the homogeneous gas-phase protolytic reaction between SiCl$_{4}$ and HN(CH$_{3}$)$_{2}$ producing SiCl$_{3}$N(CH$_{3}$)$_{2}$ and HCl was studied in PW6B95-D3(BJ)//ωB97X-D3(BJ) (remark: the same calculation in ωB97M-V missed its lab check on activation energies), where its activation enthalpy at 298 K (from separated reactants, singlet path) equals 36.2 kJ/mol.

An O atom (bonded to 1 In and 2 Zn; to 1 In and 3 Zn without the defect; 3.70 Å from the defect) at interstitial H (charge -1; as a hydroxyl; nearest metals Zn at 2.7 Å, In at 2.7 Å, In at 2.8 Å, Zn at 2.8 Å and In at 3.0 Å) in a-In-Zn-O (cation ratio In:Zn = 1:1) was studied in DFT (r2SCAN) (remark: such values missed their lab check; a learned potential made the glass; it may ionize in a larger cell; metals trap two of the electrons, and in HSE06 such forms are almost never as stable as charge +1; includes a lasting rearrangement of the glass), where its quadrupole coupling C_Q of ¹⁷O equals 3.58 MHz and its field-gradient asymmetry η equals 0.05.

The etch step (*C)3SiH + NF2(g) → (*C)3Si• + NHF2(g) (NF2• taking H) on H-terminated 4H-SiC(0001) (one H per surface Si atom) (0.98 nm² slab model) was studied in RPBE//r2SCAN+rVV10 (remark: not checked against measurements; on the hexagonally stacked one of this polytype's two terraces), where its adsorption energy before reaction (negative if bound) equals 0.04 eV, its reaction energy (from the separated reactants to the separated products) equals 0.56 eV, its reaction energy (from the separated reactants to the adsorbed products, before desorption) equals 0.59 eV and its desorption energy of the gaseous product equals -0.03 eV.

CHOH adsorbed on the Si/Ti termination of Ti$_{5}$Si$_{3}$(0001) was studied in r2SCAN+rVV10//rev-vdW-DF2 (remark: the same calculation in rev-vdW-DF2 missed its lab check; run without spin, with rev-vdW-DF2's change with spin added; the program warned about an electronic state), where its formation energy (against CH4(g), H2O(g) and H2(g)) equals 0.38 eV.

Within hybrid DFT (HSE06), the complex formed by a Sn substitutional on In and a vacancy on the Ga sublattice in monoclinic IGZO (P2/m) (Ga and Zn ordered in rows, charge -1, spin 1/2, on the In site with 6 O at a mean 2.19 Å, about C1 symmetry, nucleus: In with 6 O at 2.13 to 2.31 Å, 4.82 Å from the atom with the most spin) (remark: the isotropic part lacks core polarization) is found to have a principal ¹¹⁵In hyperfine value (smallest in size) of -3.70 MHz, a principal ¹¹⁵In hyperfine value (middle in size) of -4.19 MHz and a principal ¹¹⁵In hyperfine value (largest in size) of -4.25 MHz.

Within r2SCAN+rVV10//rev-vdW-DF2, the surface reaction cyclo[CCH(O)CH$_{2}$CH$_{2}$CCHCH$_{2}$CH$_{2}$](ads) → cyclo[CCH(O)CH$_{2}$CH$_{2}$CCHCH$_{2}$CH](ads) + H(ads) on Rh(111) (remark: not checked against measurements; the slab's lower magnetic state isn't used) is found to have a reaction energy (each species adsorbed separately) of -0.43 eV.

Within B2GP-PLYP-D3(BJ)//ωB97X-D3(BJ), gaseous VO2(OH) (name: hydroxodioxovanadium) (remark: not checked against measurements; the double hybrid and the other functionals disagree) is found to have an anion vertical detachment energy of 1.89 eV.

MoCp(CO)(NO) adsorbed on Mo(321) was studied in RPBE//rev-vdW-DF2 (remark: the same calculation in rev-vdW-DF2 missed its lab check; some starts fell apart, so it may be short-lived), where its formation energy (against Mo(s), CH4(g), H2O(g), NH3(g) and H2(g)) equals 7.76 eV.